First-principles data

* tetragonal CaNi$_{2}$As$_{2}$ (calcium nickel arsenide) (I4/mmm): DFT-r2SCAN volume 16.3 Å³/atom
* rhombohedral Nb-Au-Cd compound Nb$_{6}$AuCd (R-3m), spin polarisation off: DFT-r2SCAN density 10.00 g/cm³, cohesive energy 5.36 eV/atom, states at Fermi level 0.86 per eV per atom
* alpha-MnO$_{2}$: DFT-r2SCAN density 4.32 g/cm³, energy above competing phases 15 meV/atom, cohesive energy 4.96 eV/atom; vs experimental value: density 4.21 g/cm³ (α); MnO2 (phase not stated): cohesive energy 4.5 eV per atom
* hexagonal K-Ba-Tl compound KBaTl$_{4}$ (P-6m2): DFT-r2SCAN density 8.07 g/cm³, cohesive energy 2.19 eV/atom, states at Fermi level 0.61 per eV per atom
* K4Co3FeO8 (P4mm): HISS calculated band gap by HISS 4.05 eV, calculated excess of the least direct gap over the band gap by HISS 0.02 eV
* CdC2O5 (C2): DFT-r2SCAN formation energy -1.34 eV/atom
* tetragonal AlZn$_{2}$AsN$_{4}$ (I-4): r²SCANh volume 11.1 Å³/atom
* cubic MgN$_{2}$O$_{6}$ (Pa-3): r²SCAN+rVV10 volume 11.7 Å³/atom
* cubic Na$_{4}$SiS$_{4}$ (P-43m): DFT-PBE density 2.07 g/cm³, cohesive energy 3.33 eV/atom
* rhombohedral VOBr (R-3m), transition: Curie: r²SCAN+rVV10 fit to orders, mean field mean-field Curie temperature by the fit to orders 46 K
* monoclinic B$_{2}$O$_{3}$ (C2), temperature: 300: Boltzmann equation in PET-MAD, on a structure that the potential relaxed and DFT didn't mean lattice thermal conductivity at 300 K by the Boltzmann equation in a learned potential 3.62 W/(m K), lattice thermal conductivity in its best direction at 300 K by the Boltzmann equation in a learned potential 6.01 W/(m K), lattice thermal conductivity in its worst direction at 300 K by the Boltzmann equation in a learned potential 1.45 W/(m K), ratio of the best direction's lattice thermal conductivity to the worst's at 300 K by the Boltzmann equation in a learned potential 4.14, mean lattice thermal conductivity with one isotope of each element at 300 K by the Boltzmann equation in a learned potential 3.81 W/(m K), mean width of the phonons, as a share of their frequency, at 300 K by the Boltzmann equation in a learned potential 7.3 %; vs experimental value: B2O3 (amorphous): thermal conductivity 0.58 W/(m K) (300 K)
* monoclinic Li$_{2}$SnO$_{3}$ (lithium tin oxide) (C2/m): r²SCAN+rVV10 volume 9.8 Å³/atom
* thiospinel Cr$_{2}$ZnS$_{4}$: r²SCAN+rVV10 formation energy -1.08 eV/atom
* monoclinic Mn$_{2}$FeCl$_{6}$ (manganese iron chloride) (C2/m): r²SCAN+U formation energy -1.49 eV/atom
* monoclinic AuTeCl (P2$_{1}$/m): DFT-HSE06 calculated least direct gap 1.80 eV
* natisite-type TiLi$_{2}$GeO$_{5}$: DFT-r2SCAN shear modulus 57 GPa, Young's modulus 144 GPa
* ScCo5 (Cmmm): DFT-r2SCAN density 7.24 g/cm³, energy above competing phases 41 meV/atom, cohesive energy 4.71 eV/atom, states at Fermi level 0.78 per eV per atom
* RbLa(CO₃)₂ (Pmc2₁, orthorhombic): DFT-PBE formation energy -2.15 eV/atom
* SrSiO3 (Pm-3m): DFT-HSE06 calculated least direct gap 5.41 eV
* tetragonal SrSnN$_{2}$ (strontium tin nitride) (I-42d): DFT-PBE density 5.56 g/cm³, energy above competing phases 59 meV/atom, cohesive energy 4.15 eV/atom
* Gd6PtAg2 (P-62m): DFT-r2SCAN formation energy -0.41 eV/atom
* tetragonal TaBO$_{4}$ (I4$_{1}$/a): DFT-r2SCAN shear modulus 159 GPa, Young's modulus 409 GPa
* orthorhombic TaRuSi (tantalum ruthenium silicide) (Ima2): DFT-PBE density 11.62 g/cm³, energy above competing phases 23 meV/atom, cohesive energy 7.12 eV/atom, states at Fermi level 0.64 per eV per atom
* orthorhombic Cs$_{3}$Ni$_{2}$Cl$_{7}$ (cesium nickel chloride) (Cmmm): r²SCAN+U formation energy -1.68 eV/atom